DFT results

formula & space group & case & functional & remark & ⁷³Ge isotropic HF parameter a [MHz] & ⁷³Ge axial hyperfine parameter b (defined by A∥ = a + 2b) [MHz] \\
\hline
alpha-quartz SiO2 & P3221 & Ge on Si's site next to interstitial Na, charge 0, spin 1/2, about C1 symmetry, nucleus: Ge with 4 O at 1.82 to 1.91 Å, part of the defect and with the most spin & r²SCAN on HSE06 geometries & this charge is never the stable one; the isotropic part lacks core polarization & -751 & -13.7 \\